First-principles data

Calculations on tetragonal Nb2Pt9Au intermetallic [P4/mmm] with PBEsol yield a density of states N(E) averaged over approximately E_F ± 0.4 eV of 0.504 states/eV per atom.
Calculations on Cd substituting for Mg in Mg2Rh5ZnB2 [P4/mbm] (1 in 8) with vdW-DF3-opt1 yield a density of states N(E) averaged over approximately E_F ± 0.4 eV of 0.346 states/eV per atom.